Calculated properties

At the HSE06 level, the point defect Si_O in BaWO4 (space group C2/c) (1 in 16) shows a calculated largest energy gap near the Fermi level of 2.363 eV and a calculated energy of the lowest unoccupied state relative to the highest occupied state of 2.008 eV.
At the rSCAN level, fergusonite YNbO4 (space group C2/c) shows a calculated largest energy gap near the Fermi level of 4.042 eV and a calculated energy of the lowest unoccupied state relative to the highest occupied state of 4.042 eV. When YNbO4 (C2/c) is measured, the optical gap is 4.3 eV (luminescence excitation spectrum).
According to r2SCAN+D3(BJ), Zn2SeMoO7 (space group P21) has a calculated largest energy gap near the Fermi level of 4.327 eV and a calculated energy of the lowest unoccupied state relative to the highest occupied state of 4.327 eV.
At the revTPSS level, Al2Se3 (space group I41md) shows a calculated largest energy gap near the Fermi level of 2.791 eV and a calculated energy of the lowest unoccupied state relative to the highest occupied state of 2.791 eV. Experiment gives Al2Se3 (wurtzite, P63mc) a band gap of 3.1 eV (298 K).
According to r2SCAN+D3(BJ), the point defect B_As in Sb2AsS2 (space group C2/m) (1 in 6) has a calculated largest energy gap near the Fermi level of 0.633 eV and a calculated energy of the lowest unoccupied state relative to the highest occupied state of 0.633 eV.
According to DD-RSH-CAM, MgCdHgTe3 (space group P-4m2) has a calculated largest energy gap near the Fermi level of 1.372 eV and a calculated energy of the lowest unoccupied state relative to the highest occupied state of 1.372 eV.
At the LDA level, the point defect Cd_Zn in ScAg2ZnF7 (space group Imm2) (1 in 4) shows a calculated largest energy gap near the Fermi level of 1.468 eV and a calculated energy of the lowest unoccupied state relative to the highest occupied state of 1.468 eV.
According to HSE06, PbGeP2O8 (space group C2/c) has a calculated largest energy gap near the Fermi level of 5.892 eV and a calculated energy of the lowest unoccupied state relative to the highest occupied state of 5.892 eV.